Computed values

GeO₈Si₃ (space group No. 47), at 15 GPa by rigid-ion Morse (force field) => volume 8 Å³/atom
cubic BaO₃Zr by DFT-LDA => static permittivity 55; vs measured: static permittivity = 43 (ceramic, at 1 MHz)
CrMnNb₂P₂ (space group No. 31), +1.5% shear strain between [100] and [010] by DFT (PBEsol) => mean distance to the nearest neighbour 2.375 Å, shortest distance from Mn to its first shell of neighbours 2.285 Å, longest distance from Mn to its first shell of neighbours 2.927 Å
CoTe₂Zn (space group No. 115) by DFT (PBEsol) => lattice constant a 4.161 Å, lattice constant c 5.886 Å, density 6.183 g/cm³, mean distance to the nearest neighbour 2.519 Å, shortest distance from Zn to its first shell of neighbours 2.612 Å, longest distance from Zn to its first shell of neighbours 2.612 Å
OPb, nanosheet by DFT (PBE) => electron affinity 2.0 eV
Re₂SSe₂Te (space group No. 164) by PBE+D3(BJ) => density of states within about 0.4 eV of the Fermi level 0.718 states/eV per atom, spin polarisation near the Fermi level 9.35 %, largest spin moment on one atom 0.370 μB
Li2AuPtCd4 (space group R3m) by PET-OMAD-S (machine-learned potential) => elastic constant C44 19.40 GPa, Poisson's ratio (Hill average) 0.377, longitudinal speed of sound in a polycrystal 2.989 km/s, transverse speed of sound in a polycrystal 1.327 km/s, elastic Debye temperature 172.7 K
IrO₂ (space group No. 136) by DFT (PBE) => density of states within about 0.2 eV of the Fermi level 0.479 states/eV per atom